ZnO, lanthanum substitutional on zinc, in the growth that favours it most by r2SCAN with HSE06 band edges (remark: further charges may be stable) => defect formation energy at the valence band maximum (q = +1) -1.31 eV, defect formation energy at the valence band maximum (q = 0) 1.18 eV
RuSe2 (space group Pa-3), (111) surface, ending in 3 Se over Se by r2SCAN => theoretical band gap energy at the crystal face 0.00 eV
Si, substitutional sulfur impurity by r2SCAN with HSE06 band edges (remark: further charges may be stable) => zero-phonon line for electron capture in charge state +2 0.76 eV, relaxation energy for electron capture in charge state +2 0.09 eV, average phonon energy ⟨ħω⟩ for electron trapping at a defect of charge +2 41 meV, lower-bound estimate of the Huang–Rhys parameter S for electron trapping in charge state +2 2.3, classical barrier for nonradiative electron capture in the +2 charge state 1.17 eV, emission peak energy for radiative electron capture in charge state +2 0.67 eV
Y5Ge6 (space group #65), (110)-oriented surface, top layer Ge, then Y, Ge and Y by r2SCAN => vacuum work function 3.55 eV